According to LDA on r2SCAN+rVV10 geometries, a vacuum-separated Hf0.5Zr0.5O2 (100) slab containing 6 cation planes and constructed from the non-centrosymmetric orthorhombic structure (space group Pca2_1) (polarization along c, layer-ordered Hf/Zr, 1×2 surface cell, clean faces, 2 Lu on Hf sites and 1 O vacancy per 51 Å², dopants in the second cation layer on the side whose vacuum level was lower in the undoped film) (remark: the same calculation in r2SCAN+rVV10 missed its lab check; the doped film is only metastable; includes a rearrangement of a face with the dopants in the middle) has a ΔE_seg(Lu) relative to the middle of the film, < 0 if favorable of -0.120 eV per Lu.